Calculations on Li₂CdSiSe₂Te₂ (space group Fmm2) with HSE06 yield a heat of formation of -0.78 eV per atom.
With RPA@PBEsol, we obtain for Mn2Ag (space group I4/mmm) (remark: not the ground state; doubtful: it includes the strain energy of another functional's geometry) a heat of formation of 0.20 eV per atom.
With LDA, we obtain for MgAgCl₃ (space group R-3) (remark: doubtful: it includes the strain energy of another functional's geometry) a heat of formation of -1.43 eV per atom.
With GAM, we obtain for Tl₂GeClBr₃ (space group Immm) a m_h* (harmonic average over directions) of 0.235 m_0 and a median optical transition energy of 4.529 eV.
Calculations on ZrFeCo₄ (space group F-43m) with HSE06 yield a net magnetic moment μ of 1.46 μ_B/atom.
With MACE-MPA-0 (machine-learned potential), we obtain for Sn₂Si₃ (space group Imma) an average volume per atom of 25.9 Å³/atom.
With N12, we obtain for Co₆CuAu (space group P2/m) a heat of formation of 0.18 eV per atom.
Calculations on α-CF₄ (space group C2/c) (at 8 GPa) with CAM-B3LYP yield a calculated E_g (direct) of 16.36 eV.
Calculations on Sn₂GeCuSe₄ (space group Pm) with HSE06 (remark: doubtful: it includes the strain energy of another functional's geometry) yield a heat of formation of -0.27 eV per atom.
Calculations on WInO₄ (space group Cmmm) with MACE-MPA-0 (machine-learned potential) (remark: doubtful: it relaxed to a cell whose proportions differ from the given one's by over 8%) yield a lowest zone-center optical phonon frequency (negative if imaginary) of 105.2 cm-1.
Calculations on Cs₂TlCl₅ (space group I4mm) (-1.5% uniaxial strain along [110]) with PBEsol yield a conduction-band effective mass of 0.59 m_0.
With HSE06, we obtain for Fe₉O₁₀ (space group P-1) (remark: not the ground state; doubtful: it includes the strain energy of another functional's geometry) a heat of formation of -1.52 eV per atom.
In the lab, IrC6N6H3 (P-31m) shows a = 6.61, c = 5.86 Å (trigonal). With HSE06, we obtain for IrC₆N₆H₃ (space group P-31m) a mass density of 2.623 g cm⁻³, an average nearest-neighbor distance ⟨d_NN⟩ of 1.224 Å, an a-axis lattice constant of 6.739 Å, a c of 5.655 Å and an average distance from the Ir site to its 6 nearest neighbors of 2.010 Å.
With r2SCAN, we obtain for Y6AsBi3Sb2 (space group C2) (-1.5% uniaxial strain along [100]) an electronic DOS in a window of about ±0.4 eV centered on the Fermi energy of 0.128 states/eV per atom, a strain energy E_s of 1.772 meV/atom and an axial stress under uniaxial loading (tensile positive) of -1.251 GPa.
Calculations on WNi₅Al₄ (space group P4/mmm) (-1.5% biaxial strain in the (001) plane) with r2SCAN yield a calculated E_g of 0.00 eV.
Calculations on Ir3Ge (space group Fm-3m) with HSE06 (remark: doubtful: it includes the strain energy of another functional's geometry) yield a heat of formation of 0.32 eV per atom.
Calculations on CoNi₂In (space group P4/mmm) with PBEsol yield a lowest zone-center optical phonon frequency (negative if imaginary) of 145.0 cm-1.
Calculations on PdSe2 (space group Pa-3) (at 2 GPa) with TPSS yield an electronic DOS in a window of about ±0.4 eV centered on the Fermi energy of 0.557 states/eV per atom.
Calculations on Sc₃Ni₂Al (space group P4/mmm) with PET-OMat-S (machine-learned potential) yield a C44 of 56.25 GPa, a VRH Poisson's ratio of 0.290, a longitudinal wave speed c_L in a polycrystal of 5.833 km/s, a shear sound speed (polycrystalline) of 3.171 km/s and a Debye temperature Θ_D from the average sound velocity of 408.8 K.
With r2SCAN, we obtain for CoNiCu₆ (space group P4/mmm) (on the lattice of NiPtCu6) an average nearest-neighbor distance ⟨d_NN⟩ of 2.551 Å and an average distance from the Co site to its 12 nearest neighbors of 2.571 Å.
As measured, AsSe (monoclinic, P21/c) at ambient pressure has a density of 4.811 g/cm³. With r²SCAN+D3(BJ), we obtain for AsSe (space group Cmc21) (at 4.5 GPa) an a-axis lattice constant of 10.92 Å, a unit-cell edge length b of 4.880 Å, a c of 9.360 Å, a mass density of 6.147 g cm⁻³, an average nearest-neighbor distance ⟨d_NN⟩ of 2.474 Å and a shortest As nearest-neighbor distance of 2.468 Å.
With PBEsol+SOC, we obtain for U₂Ni₃Al (space group P6₃/mmc) (remark: doubtful) an electronic DOS in a window of about ±0.4 eV centered on the Fermi energy of 1.881 states/eV per atom, a max. atomic spin moment m_s of 0.554 μB and a maximum absolute local orbital moment of 0.426 μB.
With r2SCAN, we obtain for gamma′-Co₄N a K_0 of 231 GPa.
With PBEsol, we obtain for FeCo3Al2 (space group P4/mmm) (+0.5% uniaxial strain along [001]) a net magnetic moment μ of 0.85 μ_B/atom.